Computed values

formula  theory  remark  result
amorphous In0.16Ge0.25Sb0.11Se0.48  r2SCAN with HSE06's shift  a learned potential made the glass; this method failed a lab check: Tauc gap, between like materials  theoretical Tauc gap 0.705 eV
amorphous silicon magnesium lanthanum aluminum oxynitride (Mg/(Si+Mg+La+Al) = 0.25, La/(Si+Mg+La+Al) = 0.24, Al/(Si+Mg+La+Al) = 0.15, N/(N+O) = 0.08)  r2SCAN+U with HSE06's shift  a learned potential made the glass  theoretical Tauc gap 5.348 eV; n (λ = 633 nm) 1.776
amorphous As0.08Te0.28Se0.64  r2SCAN with HSE06's shift  -  theoretical Tauc gap 1.153 eV; n (λ = 1550 nm) 3.124
amorphous Sb0.33Te0.67  r2SCAN with HSE06's shift  a learned potential made the glass; this method failed a lab check: Tauc gap, between like materials  theoretical Tauc gap 0.641 eV
amorphous Ge0.44Sb0.25Te0.18Se0.13  r2SCAN with HSE06's shift  a learned potential made the glass; this method failed a lab check: Tauc gap, between like materials  theoretical Tauc gap 0.363 eV
amorphous Si0.54La0.39Mg0.07O1.74  r2SCAN+U with HSE06's shift  a learned potential made the glass  theoretical Tauc gap 6.154 eV; n (λ = 633 nm) 1.771
amorphous Ge0.28Sb0.34Te0.38  r2SCAN with HSE06's shift  a learned potential made the glass; this method failed a lab check: Tauc gap, between like materials  theoretical Tauc gap 0.347 eV
amorphous Al0.7La0.16Sr0.14O1.43  r2SCAN+U with HSE06's shift  a learned potential made the glass  theoretical Tauc gap 5.641 eV; n (λ = 633 nm) 1.740
amorphous In0.1Te0.57Se0.33  r2SCAN with HSE06's shift  -  theoretical Tauc gap 0.865 eV; n (λ = 1550 nm) 3.727
amorphous As0.18Te0.55Se0.27  r2SCAN with HSE06's shift  -  theoretical Tauc gap 0.817 eV
amorphous Ge0.31As0.11Sb0.16Se0.42  r2SCAN with HSE06's shift  a learned potential made the glass; this method failed a lab check: Tauc gap, between like materials  theoretical Tauc gap 0.712 eV
amorphous Si0.4La0.37Al0.23O1.7  r2SCAN+U with HSE06's shift  a learned potential made the glass  theoretical Tauc gap 5.975 eV; n (λ = 633 nm) 1.760
amorphous In0.05Ge0.08Te0.69Se0.18  r2SCAN with HSE06's shift  -  theoretical Tauc gap 0.812 eV
amorphous Ge38Sb8Te54  r2SCAN with HSE06's shift  a learned potential made the glass; this method failed a lab check: Tauc gap, between like materials  theoretical Tauc gap 0.444 eV
amorphous Sb0.24Se0.76  r2SCAN with HSE06's shift  -  theoretical Tauc gap 1.504 eV; n (λ = 1550 nm) 2.871
amorphous Sb0.22Te0.59Se0.19  r2SCAN with HSE06's shift  -  theoretical Tauc gap 0.746 eV
amorphous Ge0.31Sb0.23Te0.3Se0.16  r2SCAN with HSE06's shift  a learned potential made the glass; this method failed a lab check: Tauc gap, between like materials  theoretical Tauc gap 0.586 eV
amorphous Ge0.35Sb0.06Te0.59  r2SCAN with HSE06's shift  a learned potential made the glass; this method failed a lab check: Tauc gap, between like materials  theoretical Tauc gap 0.350 eV
amorphous Si74La26 oxide  r2SCAN+U with HSE06's shift  a learned potential made the glass  theoretical Tauc gap 6.687 eV; n (λ = 633 nm) 1.645
amorphous Ge0.17Sb0.5Se0.33  r2SCAN with HSE06's shift  a learned potential made the glass; this method failed a lab check: Tauc gap, between like materials  theoretical Tauc gap 0.519 eV
amorphous Ge0.31Sb0.27Te0.25S0.17  r2SCAN with HSE06's shift  a learned potential made the glass; this method failed a lab check: Tauc gap, between like materials  theoretical Tauc gap 0.487 eV
amorphous B0.57La0.31Al0.12O1.5  r2SCAN+U with HSE06's shift  a learned potential made the glass  theoretical Tauc gap 6.279 eV; n (λ = 633 nm) 1.752
amorphous Sb0.47Te0.29S0.24  r2SCAN with HSE06's shift  a learned potential made the glass; this method failed a lab check: Tauc gap, between like materials  theoretical Tauc gap 0.783 eV
amorphous Ge0.26As0.11Sb0.33Te0.3  r2SCAN with HSE06's shift  a learned potential made the glass; this method failed a lab check: Tauc gap, between like materials  theoretical Tauc gap 0.321 eV